First-principles data

| Compound | System | Theory | Remark | Initial-state In 1s binding-energy shift (relative to its element's mean in the defect-free film) [eV] | Initial-state In 1s binding-energy shift (relative to the same atom without the defect) [eV] |
|---|---|---|---|---|---|
| amorphous InGaZnO_x (In/Ga/Zn molar ratio 2/1/2) | In atom (bonded to 6 O; 3.86 Å from the defect) at interstitial H (charge -1; as a hydroxyl; nearest metals Zn at 2.6 Å, Zn at 2.7 Å, In at 2.7 Å, Ga at 3.0 Å and Zn at 3.2 Å) | r2SCAN | not checked against measurements; a learned potential made the glass; it may ionize in a larger cell; metals trap two of the electrons, and in HSE06 such forms are almost never as stable as charge +1; includes a lasting rearrangement of the glass; without the cell's charged background, about 0.2 eV higher per unit of positive charge; with the core hole its sign may differ | -0.18 | -0.09 |